First-principles data

Q: What does r2SCAN+DMFT at 600 K with a fixed double counting, paramagnetic give for Nb4Mn8Sn3Ge [Pm-3m] (double counting: fixed, bands: r2scan, kelvin: 600)?
A: The DMFT gap in the paramagnetic phase is 0.0 eV, the largest persistent on-site moment along one axis in the paramagnetic DMFT solution is 0.89 μB and the largest unscreened (instantaneous) local moment along one axis within DMFT is 2.17 μB.

Q: What does r2SCAN+rVV10 give for In5BiSe [P-1]?
A: The calculated bandgap energy is 0.00 eV.